monoclinic (P21/c) HfO2 with K on 6.25% of the cation sites and compensating vacancies on 4.69% of the O sites, stress-free, one quasi-random Hf30K2O61 cell | HSE06 on r2SCAN+rVV10 geometries (remark: not checked against measurements; the polar phase is strongly distorted) | ΔE relative to the polar Pca2_1 phase -59.2 meV per formula unit
antipolar orthorhombic (Pbca) Hf$_{0.25}$Zr$_{0.75}$O$_{2}$ doped with 3.12 cat.% Sr, charge-compensated by oxygen vacancies on 1.56% of the O sites, stress-free, Zr$_{24}$Hf$_{7}$SrO$_{63}$ SQS supercell, one configuration | HSE06 on r2SCAN+rVV10 geometries (remark: not checked against measurements) | ΔE relative to the polar Pca2_1 phase -9.3 meV per formula unit
monoclinic Hf$_{0.25}$Zr$_{0.75}$O$_{2}$, space group P21/c, doped with aluminum (6.25% of cation sites) and containing 1.56% compensating oxygen vacancies, stress-free, Zr$_{23}$Hf$_{7}$Al$_{2}$O$_{63}$ SQS supercell, one configuration | DFT-LDA (remark: not checked against measurements) | ΔE relative to the polar Pca2_1 phase -34.4 meV per formula unit
monoclinic (P21/c) ZrO2 with La on 12.5% of the cation sites and W on 6.25% of the cation sites, stress-free, one quasi-random Zr26La4W2O64 cell | HSE06 on r2SCAN+rVV10 geometries (remark: not checked against measurements; the monoclinic phase is strongly distorted) | ΔE relative to the polar Pca2_1 phase -56.9 meV per formula unit
non-polar orthorhombic (Pbcn) HfO2 with N on 3.12% of the anion sites and H on 3.12% of the anion sites, stress-free, Hf32O60N2H2 cell | HSE06 on r2SCAN+rVV10 geometries (remark: not checked against measurements) | ΔE relative to the polar Pca2_1 phase 31.1 meV per formula unit
P21/c monoclinic ZrO$_{2}$ with cation-site Al (3.12%) and anion-site Cl (1.56%), stress-free, Zr$_{31}$AlO$_{63}$Cl SQS supercell, one configuration | DFT-LDA (remark: not checked against measurements) | ΔE relative to the polar Pca2_1 phase -37.4 meV per formula unit
monoclinic ZrO$_{2}$, space group P21/c, with Ge on 3.12% and Sn on 3.12% of cation sites, stress-free, Zr$_{30}$GeSnO$_{64}$ SQS supercell, one configuration | DFT (PBEsol) (remark: not checked against measurements) | ΔE relative to the polar Pca2_1 phase -46.3 meV per formula unit
monoclinic HfO$_{2}$, space group P21/c, with Al on 6.25% and W on 3.12% of cation sites, stress-free, Hf$_{29}$Al$_{2}$WO$_{64}$ SQS supercell, one configuration | HSE06 on r2SCAN+rVV10 geometries (remark: not checked against measurements) | ΔE relative to the polar Pca2_1 phase -65.8 meV per formula unit
P21/c monoclinic Hf$_{0.5}$Zr$_{0.5}$O$_{2}$ with cation-site Al (6.25%) and anion-site F (3.12%), stress-free, Hf$_{15}$Zr$_{15}$Al$_{2}$O$_{62}$F$_{2}$ SQS supercell, one configuration | HSE06 on r2SCAN+rVV10 geometries (remark: not checked against measurements) | ΔE relative to the polar Pca2_1 phase -65.5 meV per formula unit
Mg/Mo co-doped orthorhombic Pbcn HfO$_{2}$ with 3.12% Mg and 3.12% Mo on the cation sites, stress-free, Hf$_{30}$MgMoO$_{64}$ SQS supercell, one configuration | DFT-LDA (remark: not checked against measurements) | ΔE relative to the polar Pca2_1 phase 105.7 meV per formula unit
tetragonal (P42/nmc) Hf0.5Zr0.5O2 with Sc on 12.5% of the cation sites and Mo on 6.25% of the cation sites, stress-free, one quasi-random Hf13Zr13Sc4Mo2O64 cell | DFT-LDA (remark: the same calculation in r2SCAN+rVV10 missed its lab check) | ΔE relative to the polar Pca2_1 phase 6.1 meV per formula unit
HfO$_{2}$ in the antipolar Pbca structure, dual-substituted on the cation sublattice with 3.12% Ca and 3.12% Mo, stress-free, Hf$_{30}$CaMoO$_{64}$ SQS supercell, one configuration | HSE06 on r2SCAN+rVV10 geometries (remark: not checked against measurements) | ΔE relative to the polar Pca2_1 phase -12.4 meV per formula unit
non-polar orthorhombic (Pbcn) Hf0.5Zr0.5O2 with Al on 6.25% of the cation sites and H on 3.12% of the anion sites, stress-free, one quasi-random Hf15Zr15Al2O62H2 cell | HSE06 on r2SCAN+rVV10 geometries (remark: not checked against measurements) | ΔE relative to the polar Pca2_1 phase 18.1 meV per formula unit
La/P co-doped orthorhombic Pbcn HfO$_{2}$ with 3.12% La and 3.12% P on the cation sites, stress-free, Hf$_{30}$LaPO$_{64}$ SQS supercell, one configuration | r2SCAN meta-GGA (remark: not checked against measurements) | ΔE relative to the polar Pca2_1 phase 20.3 meV per formula unit
antipolar orthorhombic (Pbca) ZrO2 with N on 1.56% of the anion sites and H on 1.56% of the anion sites, unstrained Zr$_{32}$O$_{62}$NH supercell | r2SCAN+rVV10 (remark: not checked against measurements) | ΔE relative to the polar Pca2_1 phase -12.7 meV per formula unit
anion-site S-doped P21/c monoclinic ZrO$_{2}$ at 3.12% of anion sites, unstrained Zr$_{32}$O$_{62}$S$_{2}$ supercell | r2SCAN+rVV10 (remark: not checked against measurements) | ΔE relative to the polar Pca2_1 phase -43.4 meV per formula unit